r²SCAN on HSE06 geometries run on alpha-aluminum oxide, defect pair of hafnium substituting for aluminum and hafnium substituting for aluminum (Hf_Al–Hf_Al), charge -1, spin 1/2, about Ci symmetry, nucleus: Al with 6 O at 1.84 to 2.00 Å, 2.91 Å from the atom with the most spin, mean of 2 alike (remark: the isotropic part lacks core polarization) finished: isotropic ²⁷Al hyperfine coupling a = 9.24 MHz, axial ²⁷Al hyperfine coupling b (A∥ = a + 2b) = 0.38 MHz
r²SCAN on HSE06 geometries run on wurtzite AlN (space group P63mc), S on N's site next to Zr on Al's site, charge -1, spin 1/2, about C1 symmetry, nucleus: Al with 3 N at 1.85 to 1.87 Å and 1 S at 2.18 Å, 3.77 Å from the atom with the most spin (remark: the ground state is unsure; the isotropic part lacks core polarization) finished: isotropic ²⁷Al hyperfine coupling a = 21.1 MHz, axial ²⁷Al hyperfine coupling b (A∥ = a + 2b) = 2.01 MHz